- Sc diffusion along the [1-210] symmetric tilt boundary with a (10-12) boundary plane in hcp Ru: PBEsol (remark: the same calculation in r2SCAN missed its lab check) energy difference between substitutional Sc and the most stable state of Sc there 0.00 eV, energy of substitutional Sc paired with an Ru-site vacancy, relative to the lowest-energy Sc state there 1.32 eV